Task: estimate the PW6B95-D3(BJ) on a saddle from the learned potential OrbMol-v2 result for the gas-phase addition VOCl3 + BH3 → VH(BH2O)Cl3 (remark: not checked against measurements; DFT didn't confirm this saddle).
Answer: TS electronic energy relative to the isolated reactants (singlet surface, step 1 of 2) -26.9 kJ/mol

Task: estimate the r²SCAN+rVV10 result for zinc blende Ga0.75Sc0.25N doped with 2.08% La on the cation sites (σ = 0, single SQS configuration, Ga35Sc12LaN48).
Answer: volume per cation 24.42 Å^3

Q: What does DFT (LDA) give for La-substituted wurtzite AlN (16.7% of all cation sites) with neighboring c-plane cation layers filled one by one (fully relaxed Al40La8N48 supercell) (remark: the same calculation in r2SCAN+rVV10 missed its lab check)?
A: The in-plane optical dielectric constant (perpendicular to c) is 6.12 and the extraordinary component of the high-frequency dielectric tensor, E ∥ c is 5.59.

Task: estimate the B2GP-PLYP-D3(BJ)//ωB97X-D3(BJ) result for the reaction WSCl4(g) + e⁻ → WSCl3⁻(g) + Cl(g) (remark: not checked against measurements).
Answer: thermochemical threshold at 0 K 0.79 eV